crystal & case & theory & remark & s-orbital spin population in the atom's PAW sphere [electrons] \\
\hline
a-InGaZnO$_{4}$ (low density, 5.53 g/cc) & H atom (neighbours Zn at 1.80 Å (which has 3 O), In at 1.87 Å (4 O); nearest O at 2.79 and 2.91 Å) at an O vacancy holding one H (charge 0; as H on metal; the missing O was bonded to 2 In and 1 Zn; nearest metals Zn at 1.9 Å, In at 2.2 Å, In at 2.2 Å, In at 3.2 Å and Zn at 3.2 Å) & r2SCAN & a learned potential made the glass; it may ionize in a larger cell; this form is never the stable one in HSE06 & 0.010 \\